Simulation summary

## VCr2 [I4/mmm], (001) surface, 8.6 Å film
DFT (PBEsol) results
DOS within ~0.2 eV of EF: 0.689 states/eV per atom
spin polarization near the Fermi level: 13.63 %
largest atomic spin magnetic moment: 2.007 Bohr magnetons

## scandium zinc gallium germanide (Sc3ZnGa3Ge2) [P-62m]
DFT (PBEsol) results
bulk elastic modulus: 91 GPa

## iron diboride (FeB2) [P6_3/mmc]
PBEsol+DMFT results
largest long-lived d-shell local moment in the paramagnetic state: 0.222 Bohr magnetons
max. instantaneous d moment: 1.698 Bohr magnetons
mass enhancement factor: 1.339

## intermetallic Mn2CoIn [F-43m], neutral In-on-Mn antisite (In_Mn) (next to 4 Co and 4 Mn), calculated in a cell of 32 atoms
AM05 results
remark: doubtful
DOS within ~0.4 eV of EF: 0.861 states/eV per atom
spin polarization near the Fermi level: 17.01 %
total spin magnetic moment of the cell: 10.53 Bohr magnetons
largest atomic spin magnetic moment: 3.054 Bohr magnetons

## lead tin mercury telluride (PbSn2HgTe4) [P2/m], In substitutional on Sn (In_Sn) (site 2 of 2), doped with 25% indium
hybrid DFT (HSE06) results
DOS within ~0.4 eV of EF: 0.287 states/eV per atom

## ScZr3Sn2 [P-4m2], Sb substituting for Sn, 1 in 8
r²SCAN+SOC results
energy of substitution: -0.63 eV

## ordered ZnSe0.5Te0.5 [Cm], (0 1 0) surface, 8.3 Å thin film
SG4 results
CBM depth below vacuum: 3.51 eV

## ramsdellite titanium dioxide [Pnma], (1 0 0) surface, 4.7 Å thin film
DFT (r2SCAN) results
calculated energy gap: 3.70 eV
experimental value: bulk TiO2 (anatase, I41/amd): band gap 3.2 eV

## HgGeSb2 [I-42d], Si substituting for Ge, 1 in 10
BEEF-vdW results
energy of substitution: 0.25 eV

## Sr2MnTe2F2 [P-4m2], Cr substituting for Mn, 1 in 4
PBEsol+DMFT results
largest long-lived d-shell local moment in the paramagnetic state: 4.780 Bohr magnetons
max. instantaneous d moment: 4.805 Bohr magnetons

## lanthanum vanadium iridium silicide (La2VIr4Si3) [P-4m2], neutral Ir self-interstitial (Ir_i), calculated in a cell of 30 atoms
DFT (PBEsol) results
remark: doubtful
total spin magnetic moment of the cell: 0.000 Bohr magnetons

## A15 V3Co, Cu substitutional on Co (Cu_Co), 1 of 8 replaced
MACE-MPA-0 (machine-learned potential) results
energy of substitution: 1.17 eV

## titanium niobium tantalum carbide (TiNb4TaC6) [P1], neutral Nb vacancy (V_Nb) (site 4 of 4), calculated in a cell of 36 atoms
BEEF-vdW results
DOS within ~0.4 eV of EF: 0.311 states/eV per atom

## intermetallic SrPt3Ga2 [P6/mmm], neutral Ga-on-Pt antisite (Ga_Pt), calculated in a cell of 36 atoms
hybrid DFT (HSE06) results
DOS within ~0.4 eV of EF: 0.274 states/eV per atom

## CuSiF6 [P-1]
PBEsol+DMFT results
largest long-lived d-shell local moment in the paramagnetic state: 0.971 Bohr magnetons
max. instantaneous d moment: 0.986 Bohr magnetons

## rubidium titanium selenide (RbTiSe2) [C2/c]
SevenNet-0 (machine-learned potential) results
bulk elastic modulus: 10 GPa

## lithium triniobate (LiNb3O8) [Cm], Mg substitutional on Li (Mg_Li), 1 of 4 replaced
DD-RSH-CAM results
remark: doubtful
total spin magnetic moment of the cell: 0.000 Bohr magnetons
largest atomic spin magnetic moment: 0.108 Bohr magnetons

## intermetallic La3Ag2Ga4 [C2/m], (0 1 0) surface, 9.2 Å thin film
DFT (r2SCAN) results
specific surface energy: 1.16 J m-2

## InGaBAs3 [P1]
DFT (r2SCAN) results
unit-cell parameter a: 3.871 Å
lattice parameter b: 6.855 Å
cell parameter along the c axis: 10.26 Å

## Y6AsN2S2 [C2/m]
DFT (LDA) results
DOS within ~0.4 eV of EF: 0.379 states/eV per atom

## intermetallic Au5CuBi4 [I4]
DFT (r2SCAN) results
bulk elastic modulus: 76 GPa

## intermetallic Fe5Al2 [R-3m], (10-11) surface, 10.2 Å thin film
hybrid DFT (HSE06) results
remark: doubtful: it includes the strain energy of another functional's geometry
specific surface energy: 2.26 J m-2

## intermetallic WAl12 [Im-3]
rev-vdW-DF2 results
remark: doubtful
DOS within ~0.4 eV of EF: 0.321 states/eV per atom

## ordered Cd0.5Hg0.5S [P-4m2], (1 0 0) surface, 18.6 Å thin film
SCAN+rVV10 results
remark: doubtful: it includes the strain energy of another functional's geometry
specific surface energy: 0.44 J m-2